## c-Si, carbon-hydrogen pair (C<sub>i</sub>–H<sub>i</sub>), charge 0, spin 1/2, about C1 symmetry, nucleus: H with 1 C at 1.10 Å, part of the defect, 2.33 Å from the atom with the most spin
DFT-HSE06 results
¹H principal hyperfine coupling constant (smallest in magnitude): 1.45 MHz
middle principal ¹H HFC value by magnitude: -2.29 MHz
¹H A-tensor principal component of greatest magnitude: -2.88 MHz

## monoclinic ZrHfO<sub>4</sub> (space group Pc, #7), fluorine-hydrogen pair (F<sub>O</sub>–H<sub>i</sub>), polar orthorhombic phase, Hf and Zr in alternate (001) planes, charge +1, spin 1/2, on the O site with 1 Hf and 2 Zr at a mean 2.11 Å, about C1 symmetry, nucleus: H with 1 O at 0.97 Å, 1 Zr at 2.44 Å and 1 Hf at 2.47 Å, part of the defect, 4.82 Å from the atom with the most spin
DFT-HSE06 results
remark: this charge is never the stable one
¹H principal hyperfine coupling constant (smallest in magnitude): -0.46 MHz
middle principal ¹H HFC value by magnitude: -0.60 MHz
¹H A-tensor principal component of greatest magnitude: 1.11 MHz

## 4H-SiC, magnesium-hydrogen pair (Mg<sub>Si</sub>–H<sub>i</sub>), 4H polytype, charge 0, spin 1/2, on the quasi-cubic site of Si, about C1 symmetry, nucleus: H with 1 C at 1.08 Å and 1 Mg at 1.75 Å, part of the defect, 3.04 Å from the atom with the most spin
DFT-HSE06 results
¹H principal hyperfine coupling constant (smallest in magnitude): 0.17 MHz
middle principal ¹H HFC value by magnitude: -2.71 MHz
¹H A-tensor principal component of greatest magnitude: 3.26 MHz

## beta-Si<sub>3</sub>N<sub>4</sub>, silicon-hydrogen pair (Si<sub>N</sub>–H<sub>i</sub>), charge +1, spin 1/2, on the N site with 3 Si at a mean 1.74 Å, about Cs symmetry, nucleus: H with 1 Si at 1.47 Å, part of the defect, 1.47 Å from the atom with the most spin
DFT-HSE06 results
remark: this charge is never the stable one
¹H principal hyperfine coupling constant (smallest in magnitude): -7.19 MHz
middle principal ¹H HFC value by magnitude: -16.3 MHz
¹H A-tensor principal component of greatest magnitude: -20.8 MHz

## monoclinic HfO2 (space group P21/c), N on O's site next to interstitial H, charge +1, spin 1/2, on the O site with 3 Hf at a mean 2.08 Å, about C1 symmetry, nucleus: H with 1 N at 1.03 Å and 1 Hf at 2.47 Å, part of the defect, 1.03 Å from the atom with the most spin
DFT-HSE06 results
remark: this charge is never the stable one
¹H principal hyperfine coupling constant (smallest in magnitude): 3.97 MHz
middle principal ¹H HFC value by magnitude: -51.7 MHz
¹H A-tensor principal component of greatest magnitude: -90.5 MHz

## zinc blende SiGe (space group F-43m, #216), boron-hydrogen pair (B<sub>Ge</sub>–H<sub>i</sub>), an ordered alloy, charge -1, spin 1/2, about C3v symmetry, nucleus: H with 1 B at 1.32 Å and 1 Si at 1.75 Å, part of the defect, 1.75 Å from the atom with the most spin
DFT-HSE06 results
remark: this charge is never the stable one; probably depends on the cell's size
¹H principal hyperfine coupling constant (smallest in magnitude): -1.63 MHz
middle principal ¹H HFC value by magnitude: -43.2 MHz
¹H A-tensor principal component of greatest magnitude: -43.2 MHz

## monoclinic ZrO<sub>2</sub> (space group P2<sub>1</sub>/c, #14), fluorine-hydrogen pair (F<sub>i</sub>–H<sub>i</sub>), charge -1, spin 1/2, about C1 symmetry, nucleus: H with 1 O at 0.97 Å and 1 Zr at 2.43 Å, part of the defect, 2.43 Å from the atom with the most spin
DFT-HSE06 results
remark: this charge is never the stable one
¹H principal hyperfine coupling constant (smallest in magnitude): 7.11 MHz
middle principal ¹H HFC value by magnitude: 8.44 MHz
¹H A-tensor principal component of greatest magnitude: 14.8 MHz

## wurtzite AlN, oxygen-hydrogen pair (O<sub>N</sub>–H<sub>i</sub>), charge +1, spin 1/2, about Cs symmetry, nucleus: H with 3 Al at 1.96 to 2.02 Å and 3 N at 2.08 to 2.14 Å, part of the defect and with the most spin
DFT-HSE06 results
remark: this charge is never the stable one
¹H principal hyperfine coupling constant (smallest in magnitude): 1106 MHz
middle principal ¹H HFC value by magnitude: 1108 MHz
¹H A-tensor principal component of greatest magnitude: 1115 MHz

## HfSiO4 (space group I41/amd), N on O's site next to interstitial H, charge +1, spin 1/2, about C1 symmetry, nucleus: H with 1 N at 1.03 Å and 1 Hf at 2.55 Å, part of the defect, 1.03 Å from the atom with the most spin
DFT-HSE06 results
remark: this charge is never the stable one
¹H principal hyperfine coupling constant (smallest in magnitude): 4.56 MHz
middle principal ¹H HFC value by magnitude: -54.7 MHz
¹H A-tensor principal component of greatest magnitude: -90.6 MHz

## h-BN, hydrogen-hydrogen pair (H<sub>i</sub>–H<sub>i</sub>), at the measured lattice, charge +1, spin 1/2, about Cs symmetry, nucleus: H with 1 N at 1.03 Å, part of the defect, 3.1 Å from the atom with the most spin
DFT-HSE06 results
remark: this charge is never the stable one
¹H principal hyperfine coupling constant (smallest in magnitude): 18.5 MHz
middle principal ¹H HFC value by magnitude: 21.3 MHz
¹H A-tensor principal component of greatest magnitude: 25.6 MHz

## hexagonal La<sub>2</sub>O<sub>3</sub> (space group P-3m1, #164), hydrogen in an interstitial position (H<sub>i</sub>), charge 0, spin 1/2, about D3d symmetry, nucleus: H with 6 O at 2.47 Å and 6 La at 2.74 to 2.75 Å, part of the defect and with the most spin
DFT-HSE06 results
remark: this charge is never the stable one
¹H principal hyperfine coupling constant (smallest in magnitude): 1155 MHz
middle principal ¹H HFC value by magnitude: 1155 MHz
¹H A-tensor principal component of greatest magnitude: 1162 MHz

## sapphire (Al<sub>2</sub>O<sub>3</sub>), hydrogen-hydrogen pair (H<sub>i</sub>–H<sub>i</sub>), charge +1, spin 1/2, about C1 symmetry, nucleus: H with 1 O at 1.06 Å and 1 H at 1.14 Å, part of the defect, 1.14 Å from the atom with the most spin
DFT-HSE06 results
remark: this charge is never the stable one
¹H principal hyperfine coupling constant (smallest in magnitude): -2.00 MHz
middle principal ¹H HFC value by magnitude: 2.51 MHz
¹H A-tensor principal component of greatest magnitude: 141 MHz

## InGaZnO4 (space group P2/m), interstitial F next to interstitial H, Ga and Zn ordered in rows, charge +1, spin 1/2, about C1 symmetry, nucleus: H with 1 O at 0.97 Å, part of the defect, 5.74 Å from the atom with the most spin
DFT-HSE06 results
remark: a lower, rearranged state exists
¹H principal hyperfine coupling constant (smallest in magnitude): -0.76 MHz
middle principal ¹H HFC value by magnitude: -1.04 MHz
¹H A-tensor principal component of greatest magnitude: 1.60 MHz

## alpha-quartz SiO<sub>2</sub> (space group P3<sub>2</sub>21, #154), nitrogen-hydrogen pair (N<sub>O</sub>–H<sub>i</sub>), charge +1, spin 1/2, about C1 symmetry, nucleus: H with 1 N at 1.03 Å, part of the defect, 1.03 Å from the atom with the most spin
DFT-HSE06 results
¹H principal hyperfine coupling constant (smallest in magnitude): -2.16 MHz
middle principal ¹H HFC value by magnitude: -66.8 MHz
¹H A-tensor principal component of greatest magnitude: -107 MHz

## rutile TiO2 (space group P42/mnm), interstitial H next to interstitial H, charge +1, spin 1/2, about C1 symmetry, nucleus: H with 1 O at 0.98 Å and 1 Ti at 2.38 Å, part of the defect, 3.06 Å from the atom with the most spin
DFT-HSE06 results
remark: this charge is never the stable one
¹H principal hyperfine coupling constant (smallest in magnitude): -1.88 MHz
middle principal ¹H HFC value by magnitude: -2.12 MHz
¹H A-tensor principal component of greatest magnitude: 4.14 MHz

## orthorhombic Si<sub>2</sub>N<sub>2</sub>O (space group Cmc2<sub>1</sub>, #36), boron-hydrogen pair (B<sub>Si</sub>–H<sub>i</sub>), charge +1, spin 1/2, about C1 symmetry, nucleus: H with 1 N at 1.03 Å, part of the defect, 3.07 Å from the atom with the most spin
DFT-HSE06 results
¹H principal hyperfine coupling constant (smallest in magnitude): -1.46 MHz
middle principal ¹H HFC value by magnitude: -1.89 MHz
¹H A-tensor principal component of greatest magnitude: 3.99 MHz